rhombohedral Ga4HgAs4Se (space group #160), free holes by r2SCAN with spin–orbit coupling (remark: The undoped crystal's own electrons and holes change the coefficient by 10 μV/K or more up to 10¹⁸ per cm³ at 600 K and up to 10¹⁹ at 900 K, and the second set's often at heavier doping and lower temperature too. Those values, of which some even have their sign reversed, hang on the gap, and on giving electrons and holes the same relaxation time. r2SCAN usually makes a gap too narrow. HSE06 gives these bands a gap of 0.90 eV) -> 300 K Seebeck coefficient when doped to 1e+21 carriers per cubic centimeter 37 uV/K
Y2WO6 (space group P212121), electrons by HSE06 -> 900 K Seebeck coefficient when doped to 1e+18 carriers per cubic centimeter -761 uV/K, 900 K Seebeck coefficient when doped to 1e+19 carriers per cubic centimeter -563 uV/K, 900 K Seebeck coefficient when doped to 1e+20 carriers per cubic centimeter -365 uV/K, 900 K Seebeck coefficient when doped to 1e+21 carriers per cubic centimeter -173 uV/K
a-ZnSnO3, Mn-on-Sn substitution by HSE06 (remark: this method missed its lab check; a learned potential made the glass) -> σ[ε_vert(-1→0) − E_VBM] over sites 0.28 eV, σ[ε_vert(-2→-1) − E_VBM] over sites 0.15 eV
monoclinic iridium palladium germanide (IrPdGe2) (space group #11) by r2SCAN -> Ir-site Vzz 11.5 ×10²¹ V/m², EFG asymmetry (Ir) 0.92, magnitude of the Ir quadrupole coupling constant 227 MHz, max. NQR freq. (Ir) 128 MHz
triclinic TcAgO4F (space group #2) by r2SCAN+rVV10 -> mh* (16° from b*) 4.5 m_0, m*h (6° off [101]) 5.0 m_0, m*h (19° off [10−1]) 9.8 m_0
trigonal Sr-Ir-Zn compound Sr2IrZn6 (space group #164) by r2SCAN -> magnitude of the Ir quadrupole coupling constant 29.4 MHz, max. NQR freq. (Ir) 14.7 MHz
triclinic WSrON2 (space group #1), Nb-on-W substitution, Wyckoff position 1a at (0.64, 0.62, 0.11), chemical potentials set by the host's decomposition phases by r2SCAN with HSE06 band edges -> formation energy (charge 0, Fermi level at VBM) 1.69 eV, formation energy (charge -1, Fermi level at VBM) 1.69 eV
Bi2MgTe4 (space group R-3m), holes by HSE06 with spin–orbit coupling -> (PF/τ)_max (300 K) 3.6 ×10¹⁰ W/(m K² s), (PF/τ)_max (600 K) 17 ×10¹⁰ W/(m K² s), (PF/τ)_max (900 K) 34 ×10¹⁰ W/(m K² s)
hexagonal molybdenum dinitride (MoN2) (space group #194), Si-on-N substitution by HSE06 -> (0/-) defect level above the top of the valence band 0.03 eV, (0/-) defect level below the bottom of the conduction band 1.55 eV
Fm-3m Co(100) on Pnma Cr3C2(001) by r2SCAN+rVV10 -> work of separation W_sep 4.50 J/m^2
tetragonal iron cobalt copper nitride (FeCo2CuN) (space group #123) by r2SCAN with spin–orbit coupling -> orbital contribution to the Fe magnetic moment with spins oriented along the c axis 0.072 Bohr magnetons, orbital contribution to the Co magnetic moment with spins oriented along the c axis 0.036 Bohr magnetons, orbital magnetic moment of iron with spins along the a axis 0.051 Bohr magnetons
orthorhombic Sr-Pd-Pt-Sn compound Sr2PdPtSn4 (space group #38) by r2SCAN -> EFG asymmetry (Pd) 0.30, Pt-site Vzz -9.11 ×10²¹ V/m², EFG asymmetry (Pt) 0.41